DFT results

| crystal | space group | case | theory | remark | result |
|---|---|---|---|---|---|
| gas-phase dissociative ionization e⁻ + SnMe3(NCO) → SnMe2(NCO)⁺ + CH3 + 2 e⁻ | - | - | B2GP-PLYP-D3(BJ)//ωB97X-D3(BJ) | not checked against measurements | reaction threshold energy from thermochemistry at 0 K 9.84 eV |
| gas-phase reaction MoOF3 → MoOF2 + F | - | - | a collision-limit estimate on ωB97M(2)//PBE0-D3(BJ) | not checked against measurements | upper limit of log10 k∞ (k∞ in s⁻¹) at 200 °C -33.2; upper limit of log10 k∞ (k∞ in s⁻¹) at 300 °C -24.5; upper limit of log10 k∞ (k∞ in s⁻¹) at 400 °C -18.4 |
| wurtzite gallium nitride | P6₃mc | Sb-for-N substitution (Sb_N), charge +2, spin 1, about C1 symmetry, nucleus: N with 4 Ga at 1.90 to 1.98 Å, 3.25 Å from the atom with the most spin, mean of 2 alike | HSE | the ground state is unsure | p contribution to the site's PAW-sphere spin magnetisation 0.067 electrons |
| one Sn atom on free-standing monolayer 1H-MoS2 with two neighbouring empty S columns | - | - | r2SCAN+rVV10 | not checked against measurements | out-of-plane migration barrier through the layer from the landing site 2.46 eV |